{"formula": "WAl5", "sg": "#182", "case": "arsenic at the aluminum position (As_Al) (site 3 of 3), 10% As doping", "xc": "HSE06", "electronic density of states near the Fermi level (within about 0.4 eV) [states/eV per atom]": 0.244}
{"formula": "Sc4SeS3", "sg": "Cmmm", "case": "Cl substituting for S (site 1 of 2), 1 in 12", "xc": "HSE06", "substitution energy [eV]": 2.4}
{"formula": "Zr3Se4Te2", "case": "S substituting for Te in a sheet, 25% S", "xc": "HSE06", "calculated width of the largest electronic gap close to E_F [eV]": 0.665, "calculated energy gap between occupied and unoccupied states [eV]": 0.665}
{"formula": "RbK3Na2As2", "sg": "P3m1", "case": "(11-20) surface, 5.3 Å film", "xc": "LDA", "calculated min. direct gap [eV]": 0.196}
{"formula": "FeRuPd2Ni4B4", "sg": "#38", "xc": "LDA", "electronic density of states near the Fermi level (within about 0.4 eV) [states/eV per atom]": 0.770, "near-E_F spin polarization [%]": -12.73, "largest atomic spin magnetic moment [μB]": 2.154}
{"formula": "BaPdSn3 (100)", "sg": "#107", "case": "t_film = 7.3 Å", "xc": "r2SCAN", "remark": "doubtful", "workfunction [eV]": 3.7}
{"formula": "ordered Sn0.5Ge0.5S", "sg": "#14", "xc": "r²SCAN+rVV10", "formation enthalpy [eV/atom]": -0.4}
{"formula": "B2 YbIn", "case": "neutral helium at an interstitial site (He_i), 32-site supercell, all Δμ = 0 relative to the elemental phases", "xc": "r2SCAN", "ΔE_f [eV]": 1.7}
{"formula": "ScBr3", "case": "selenium at the bromine position (Se_Br) in a sheet, 16.7% Se doping", "xc": "LDA", "remark": "doubtful", "ionization energy [eV]": 6.6}
{"formula": "Sb4SSeTe4", "sg": "#160", "case": "neutral sulfur antisite on the selenium site (S_Se), 40-site supercell, all Δμ = 0 relative to the elemental phases", "xc": "HSE06+D3(BJ)", "remark": "doubtful: it includes the strain energy of another functional's geometry", "ΔE_f [eV]": 0.0}
{"formula": "Sc3Se", "sg": "#62", "xc": "rMS-RPBEl", "electronic density of states near the Fermi level (within about 0.4 eV) [states/eV per atom]": 0.940}
{"formula": "Cs2TeCl4I2", "sg": "#87", "case": "neutral tellurium antisite on the iodine site (Te_I), periodic cell with 36 atoms", "xc": "r²SCAN+rVV10", "calculated width of the largest electronic gap close to E_F [eV]": 1.370, "calculated energy gap between occupied and unoccupied states [eV]": 0.000}